Ni₉Mn₄Hf₃ (P3̄m1) | r2SCAN (remark: the magnetic order is undecided) | net magnetic moment: 0.4 μB/atom
SrZnSn5 (Pbam) | r2SCAN | net magnetic moment: 0.0 μB/atom
Nb₂SiO₅ (C2/m) | r2SCAN | net magnetic moment: 0.0 μB/atom
Sb₃S₄ (P2₁/c) | r2SCAN+rVV10 | net magnetic moment: 0.0 μB/atom
AlGaScFeN₄ (P2₁) | r2SCAN | net magnetic moment: 0.0 μB/atom
Hf₃BN₅ (Pnma) | r2SCAN | net magnetic moment: 0.0 μB/atom
CrMo₂V (Cmme) | r2SCAN | net magnetic moment: 0.0 μB/atom
CaAs₂O₆ (P3̄1m) | r2SCAN | net magnetic moment: 0.0 μB/atom